{"compound": "Al4SnGeTe2", "space_group": "I-4", "method": "MACE-MPA-0 (machine-learned potential)", "bulk modulus B_0 [GPa]": 48}
{"compound": "Hf3Si2", "space_group": "P4/mbm", "system": "Cu dopant on a Hf site (Cu_Hf) (6-fold site), site fraction 1/18", "method": "PBEsol", "ΔE_sub [eV]": 2.95}
{"compound": "Y4Ni2SiGe3", "space_group": "Cm", "method": "WC", "density of states within about 0.4 eV of the Fermi energy [states/eV per atom]": 0.648}
{"compound": "Cu2LiCsBr4", "space_group": "I222", "system": "neutral missing Cu atom (V_Cu), cell size N_atoms = 32", "method": "HSE06", "calculated largest E_g near the Fermi energy [eV]": 3.096, "calculated gap between the highest occupied and lowest unoccupied levels [eV]": 0.717, "maximum spin magnetic moment on a single atom [Bohr magnetons]": 0.616}
{"compound": "NiCo2Y3", "space_group": "P4/mmm", "system": "(110) slab, 4.7 Å slab", "method": "r²SCAN+rVV10", "total magnetic moment per atom [μB/atom]": 0.34}
{"compound": "MnMg2I6", "space_group": "P-31m", "method": "SCAN+rVV10", "remark": "doubtful", "CBM effective mass [mₑ]": 1.39}
{"compound": "Al12CoMn", "space_group": "Amm2", "system": "neutral missing Al atom (V_Al) (next to 9 Al and 2 Mn), 28-atom host supercell, chemical potentials taken from the elemental phases", "method": "BLYP", "remark": "doubtful: it includes the strain energy of another functional's geometry", "defect formation energy [eV]": 0.60}
{"compound": "Al2In2Sc3N7", "space_group": "R-3m", "method": "MACE-MPA-0 (machine-learned potential)", "C44 [GPa]": 117.3, "Poisson's ratio (Hill)": 0.244}
{"compound": "Ta5Mo", "space_group": "P-3m1", "system": "(10-10) surface, 8.0 Å film", "method": "LDA", "density of states within about 0.2 eV of the Fermi energy [states/eV per atom]": 1.241}
{"compound": "GeO", "space_group": "Pmn21", "system": "sheet, 2 layers", "method": "HISS", "electron affinity [eV]": 2.91}
{"compound": "Ge4Sn4SeS3Te4", "space_group": "Pm", "method": "PBEsol", "formation enthalpy [eV/atom]": -0.26}
{"compound": "Ni4Co3V", "space_group": "I4/mmm", "method": "PBEsol+SOC", "total magnetic moment per atom [μB/atom]": 0.61}